hexagonal BTO, zirconium-on-titanium substitution (site 1 of 2), 1 in 6; r²SCAN+D3(BJ); energy of substitution: -0.90 eV
GeScBiTe<sub>4</sub> (I-4m2); r2SCAN; volumetric mass density: 6.249 g/cm^3; average nearest-neighbour interatomic distance: 2.940 Å; a-axis lattice constant: 6.069 Å; c-axis length: 12.08 Å; average distance between Sc and its 6 nearest neighbours: 2.998 Å; average distance between Bi and its 6 nearest neighbours: 3.062 Å
HfTa<sub>7</sub>C<sub>8</sub> (P2/m), neutral tantalum vacancy defect (site 2 of 5), 32-atom cell; HSE06; density of electronic states g(E) within roughly 0.4 eV on either side of the Fermi level: 0.218 states/eV per atom
NbPd2 (I4/mmm), (100) surface, 5.0 Å film; PBEsol; WF: 4.47 eV
Zn<sub>2</sub>SiF<sub>8</sub> (C2/m), (010)-oriented surface, 9.7 Å film; HSE06; calculated lowest direct bandgap: 6.032 eV
Ag<sub>2</sub>InGaSeTe<sub>3</sub> (P1); HSE06; calculated bandgap energy: 1.07 eV
BeMg<sub>3</sub>S<sub>4</sub> (I-42m); PBEsol; effective mass of electrons: 0.44 m₀
Ta<sub>2</sub>NbW<sub>3</sub> (Cmmm), neutral tungsten-on-tantalum antisite (site 2 of 3), 36-atom cell, from the pure elements; HSE06 (remark: doubtful: it includes the strain energy of another functional's geometry); E<sub>f</sub>: -0.08 eV
Ta<sub>3</sub>Nb<sub>5</sub>As<sub>3</sub>P<sub>5</sub> (Cm), neutral hydrogen interstitial, 32-atom cell, from the pure elements; PBEsol; E<sub>f</sub>: -0.25 eV
MgPb<sub>7</sub>S<sub>8</sub> (C2/m); PBEsol; heat of formation: -0.64 eV per atom
C15 TaV2 (Fd-3m), Au substituting for V, 1 in 16; r2SCAN; density of electronic states g(E) within roughly 0.4 eV on either side of the Fermi level: 0.688 states/eV per atom
Ni5Pt3Pd6Al2 (C2); GAM (remark: doubtful); density of electronic states g(E) within roughly 0.4 eV on either side of the Fermi level: 1.098 states/eV per atom
SrCu3O4 (Cmmm); PBEsol+DMFT; maximum long-time d-shell magnetic moment in the paramagnetic phase: 0.471 μ_B; maximum short-time (τ = 0) d-shell moment: 0.910 μ_B
BaPdGe<sub>2</sub> (R-3m), (11-20)-oriented surface, 8.6 Å film; r2SCAN (remark: doubtful); density of electronic states g(E) within roughly 0.2 eV on either side of the Fermi level: 0.538 states/eV per atom
ordered In<sub>0.2</sub>Ga<sub>0.8</sub>P (I-4m2), (100)-oriented surface, 3.9 Å film; r2SCAN; ionization potential: 5.58 eV
CsRu<sub>2</sub>As<sub>2</sub> (I4/mmm), (101)-oriented surface, 3.9 Å film; HSE06 (remark: doubtful: it includes the strain energy of another functional's geometry); γ<sub>surf</sub>: 1.06 J/m^2
PdAg<sub>3</sub> (Pmmn); HSE06; density of electronic states g(E) within roughly 0.4 eV on either side of the Fermi level: 0.214 states/eV per atom
ε-indium monoselenide, silver-on-selenium substitution (site 1 of 2), 1 in 16; DD-RSH-CAM; calculated energy gap between occupied and unoccupied states: 0.000 eV
TiNiCu4Al2 (Pmmm), under +1% of biaxial strain in the (010) plane ({100} on the underlying tetragonal axes); LDA+SOC; density of electronic states g(E) within roughly 0.4 eV on either side of the Fermi level: 0.583 states/eV per atom
FeNiCu<sub>2</sub> (P4mm), (110)-oriented surface, 5.3 Å film; PBEsol+DMFT; maximum long-time d-shell magnetic moment in the paramagnetic phase: 2.742 μ_B; maximum short-time (τ = 0) d-shell moment: 2.869 μ_B
Rb<sub>2</sub>AuCl (R-3m), selenium-on-chlorine substitution, 1 in 7; r²SCAN+D4; calculated widest gap in the density of states around E<sub>F</sub>: 2.266 eV; calculated energy gap between occupied and unoccupied states: 0.650 eV
FeNiZn<sub>2</sub> (P4/mmm); PET-OMat-S (machine-learned potential) (remark: without LO-TO splitting); highest-frequency Γ mode without LO–TO splitting: 255 cm^-1
GaAl<sub>2</sub>P<sub>3</sub> (Cmc2<sub>1</sub>), (010)-oriented surface, 10.0 Å film; LDA; ionization potential: 5.51 eV
CdGa<sub>4</sub>Bi<sub>4</sub>S (R3m), (010)-oriented surface, 6.6 Å film; HISS; calculated bandgap energy: 0.82 eV
copper metasilicate (Pmma), niobium-on-silicon substitution, 25% Nb; r²SCAN+rVV10 (remark: not the ground state); calculated energy gap between occupied and unoccupied states: 0.000 eV
In2S2Se (R-3m), sheet, 2 layers; r²SCAN+D3(BJ) (remark: doubtful: the cells may differ in a second way, such as a distortion that only some of them made, so their differences needn't come from the stated change); effective mass of electrons: 0.28 m₀
W<sub>2</sub>MoS<sub>4</sub>Te<sub>2</sub>, neutral tellurium-on-sulfur antisite (site 4 of 4) in a sheet, 27-atom cell; LDA (remark: doubtful); ionization potential: 5.09 eV
Ti3As (I-4), Nb substituting for Ti (next to 2 As and 10 Ti), 1 in 24; PET-OMat-S (machine-learned potential); energy of substitution: 0.08 eV
ScNi<sub>2</sub>Ga (Fm-3m), (110)-oriented surface, 6.3 Å film; HSE06; density of electronic states g(E) within roughly 0.2 eV on either side of the Fermi level: 0.506 states/eV per atom
W<sub>2</sub>Al<sub>3</sub>Ge (Amm2); r2SCAN; heat of formation: 0.03 eV per atom
Nb<sub>4</sub>NiP (P4/mcc), (101)-oriented surface, 3.8 Å film; HISS; WF: 3.94 eV
Ni<sub>5</sub>PtAl<sub>2</sub> (I4/mmm); PBEsol; calculated bandgap energy: 0.00 eV